Crystal  Symmetry  System  Functional  Remark  Computed bandgap [eV]
I3Ni3Sb  Pm  same cell size and shape as Zn3SbI3  HSE12  doubtful  0.0
Pt3Co3Ni4  P3m1  on the lattice of Fe3Co3Ni4  hybrid DFT (HSE06)  -  0.0
Fe3O9ScSr2  P-3m1  same cell size and shape as Sr2LaFe3O9  DFT (r2SCAN)  -  0.0
CrNi5Ti6  Cmmm  -  hybrid DFT (HSE06)  -  0.0